{"formula": "ruthenium substituting for tungsten at the (211) twin boundary in C11b WSi2", "case": "one solute atom per 0.85 nm²", "xc": "RPBE", "remark": "not checked against measurements", "E_seg,min (from a substitutional site in bulk WSi2, negative if bound) [eV]": -0.70}